DFT results

MgSc2Pd3 (P4/mmm, #123), uniaxial [110] strain of +1.2% by PET-OMat-S (machine-learned potential) (remark: without LO-TO splitting) -> ω_max(Γ) 269 cm^-1
HfMo5Ga2 (P-4m2, #115), at the lattice parameters of HfCr5Ga2 by PET-OMat-S (machine-learned potential) (remark: without LO-TO splitting) -> ω_max(Γ) 366 cm^-1